Task: estimate the HSE06 result for rhombohedral Y6VO12 in #148.
Answer: density of states N(E) averaged over approximately E_F ± 0.4 eV 0.186 states/eV per atom, spin polarization near the Fermi level -87.99 % and largest local magnetic moment (spin contribution) 0.171 Bohr magnetons

Task: estimate the TASK result for Sn incorporated on the Al sublattice (Sn_Al) in full-Heusler Co2FeAl (sublattice concentration 1/8) (remark: doubtful).
Answer: density of states N(E) averaged over approximately E_F ± 0.4 eV 0.413 states/eV per atom and spin polarization near the Fermi level -16.00 %

Task: estimate the SCAN result for hexagonal Nb3Te4 in #176.
Answer: density of states N(E) averaged over approximately E_F ± 0.4 eV 0.411 states/eV per atom

Q: What does LAK give for cubic Ba4Sb3 in #220?
A: The density of states N(E) averaged over approximately E_F ± 0.4 eV is 0.962 states/eV per atom.